Simulation summary

DFT-r2SCAN gives monoclinic Pd$_2$TiO$_6$ [C2/m] (temperature: 300) a largest principal value of the r2SCAN BTE lattice thermal conductivity tensor at room temperature of 40.65 W/m·K, a κ$_L$ (avg., isotopically pure, 300 K, r2SCAN-BTE) of 22.33 W/m·K, a relative weight of four-phonon processes in the scattering of heat-conducting phonons at room temperature (r2SCAN Boltzmann transport) of 9.6 %, a r2SCAN BTE mean free path Λ$_{50}$ at 50% thermal conductivity accumulation at room temperature of 69.0 nm, a κ$_L$ along a at room temperature (BTE, r2SCAN) of 14.83 W/m·K and a phonon thermal conductivity along b at room temperature from r²SCAN Boltzmann transport calculations of 40.65 W/m·K.
DFT-r2SCAN predicts that orthorhombic PtSiS [Pca2$_1$] (temperature: 300) has a largest principal value of the r2SCAN BTE lattice thermal conductivity tensor at room temperature of 41.72 W/m·K, a κ$_L$ (avg., isotopically pure, 300 K, r2SCAN-BTE) of 36.48 W/m·K, a relative weight of four-phonon processes in the scattering of heat-conducting phonons at room temperature (r2SCAN Boltzmann transport) of 3.9 %, a r2SCAN BTE mean free path Λ$_{50}$ at 50% thermal conductivity accumulation at room temperature of 207.0 nm, a κ$_L$ along a at room temperature (BTE, r2SCAN) of 38.10 W/m·K and a phonon thermal conductivity along b at room temperature from r²SCAN Boltzmann transport calculations of 26.60 W/m·K.
r²SCAN+rVV10 predicts that monoclinic AsS$_2$ [P2$_1$] has a largest principal value of the r2SCAN BTE lattice thermal conductivity tensor at room temperature of 2.37 W/m·K.
DFT-r2SCAN gives ScRh3O6 [R3] (temperature: 300, grain: 20) a largest principal value of the r2SCAN BTE lattice thermal conductivity tensor at room temperature of 30.01 W/m·K, a κ$_L$ (avg., isotopically pure, 300 K, r2SCAN-BTE) of 28.59 W/m·K, a relative weight of four-phonon processes in the scattering of heat-conducting phonons at room temperature (r2SCAN Boltzmann transport) of 2.4 %, a r2SCAN BTE mean free path Λ$_{50}$ at 50% thermal conductivity accumulation at room temperature of 133.9 nm, a κ$_L$ along a at room temperature (BTE, r2SCAN) of 27.87 W/m·K and a phonon thermal conductivity along b at room temperature from r²SCAN Boltzmann transport calculations of 27.87 W/m·K.
DFT-r2SCAN gives tetragonal Zn$_4$PdO$_5$ [P4$_2$/mmc] (temperature: 300, grain: 20) a largest principal value of the r2SCAN BTE lattice thermal conductivity tensor at room temperature of 32.51 W/m·K, a κ$_L$ (avg., isotopically pure, 300 K, r2SCAN-BTE) of 29.74 W/m·K, a relative weight of four-phonon processes in the scattering of heat-conducting phonons at room temperature (r2SCAN Boltzmann transport) of 11.1 %, a r2SCAN BTE mean free path Λ$_{50}$ at 50% thermal conductivity accumulation at room temperature of 73.4 nm, a κ$_L$ along a at room temperature (BTE, r2SCAN) of 32.51 W/m·K and a phonon thermal conductivity along b at room temperature from r²SCAN Boltzmann transport calculations of 32.51 W/m·K.
DFT-r2SCAN gives orthorhombic GeSiO$_4$ [Cmmm] (temperature: 300) a largest principal value of the r2SCAN BTE lattice thermal conductivity tensor at room temperature of 68.61 W/m·K, a κ$_L$ (avg., isotopically pure, 300 K, r2SCAN-BTE) of 55.00 W/m·K, a relative weight of four-phonon processes in the scattering of heat-conducting phonons at room temperature (r2SCAN Boltzmann transport) of 2.3 %, a r2SCAN BTE mean free path Λ$_{50}$ at 50% thermal conductivity accumulation at room temperature of 63.7 nm, a κ$_L$ along a at room temperature (BTE, r2SCAN) of 48.28 W/m·K and a phonon thermal conductivity along b at room temperature from r²SCAN Boltzmann transport calculations of 40.89 W/m·K.
DFT-r2SCAN gives monoclinic Al$_4$Si$_3$O$_{12}$ [C2/m] (temperature: 300) a largest principal value of the r2SCAN BTE lattice thermal conductivity tensor at room temperature of 48.65 W/m·K, a κ$_L$ (avg., isotopically pure, 300 K, r2SCAN-BTE) of 29.71 W/m·K, a relative weight of four-phonon processes in the scattering of heat-conducting phonons at room temperature (r2SCAN Boltzmann transport) of 2.6 %, a r2SCAN BTE mean free path Λ$_{50}$ at 50% thermal conductivity accumulation at room temperature of 42.9 nm, a κ$_L$ along a at room temperature (BTE, r2SCAN) of 21.28 W/m·K and a phonon thermal conductivity along b at room temperature from r²SCAN Boltzmann transport calculations of 48.65 W/m·K.
r²SCAN+rVV10 gives monoclinic AgAuSb$_2$Te$_2$ [Cc] (temperature: 300) a largest principal value of the r2SCAN BTE lattice thermal conductivity tensor at room temperature of 1.88 W/m·K, a κ$_L$ (avg., isotopically pure, 300 K, r2SCAN-BTE) of 1.51 W/m·K, a relative weight of four-phonon processes in the scattering of heat-conducting phonons at room temperature (r2SCAN Boltzmann transport) of 13.9 %, a r2SCAN BTE mean free path Λ$_{50}$ at 50% thermal conductivity accumulation at room temperature of 33.4 nm, a κ$_L$ along a at room temperature (BTE, r2SCAN) of 1.84 W/m·K and a phonon thermal conductivity along b at room temperature from r²SCAN Boltzmann transport calculations of 0.90 W/m·K.